Calculated properties

Compound & Space group & System & Method & Remark & E_sol of Si at the highest saddle point (μ_Si = E_bulk) [eV] \\
\hline
TiB2 & P6/mmm & Si migration by the interstitial mechanism & optB86b-vdW on r2SCAN geometries & not checked against measurements; may not be converged with the cell's size & 11.25 \\